DFT results

crystal & symmetry & theory & ΔE$_{mix}$ vs. P3m1 In$_{2}$Al$_{2}$NP$_{3}$ and P3m1 Ga$_{2}$Al$_{2}$NP$_{3}$ [meV/atom] \\
\hline
monoclinic In$_{3}$GaAl$_{4}$N$_{2}$P$_{6}$ & Cm & DFT-PBEsol & 34.48 \\